crystal & space group & method & result \\
\hline
orthorhombic Ba$_{3}$CaGe$_{2}$ & Ibam & r²SCAN & barium 5p occupation number per atom 6.0; occupied Ba 5p band centre relative to the VBM -14.20 eV; germanium 4s occupation number per atom 1.7; occupied Ge 4s band centre relative to the VBM -7.26 eV; germanium 4p occupation number per atom 4.4; occupied Ge 4p band centre relative to the VBM -1.04 eV \\
orthorhombic MoCr$_{3}$B$_{4}$ & Imm2 & r²SCAN & atomic volume 8.9 Å³/atom \\